Computed values

- nickel substituting for scandium at the Σ3 (112)[1-10] symmetric tilt grain boundary in L1_2 Al3Sc, Γ = 1/1.64 atoms/nm²: GGA-PBEsol (remark: not checked against measurements) segregation energy from a substitutional site in bulk Al3Sc (negative if bound) (most stable site) -1.06 eV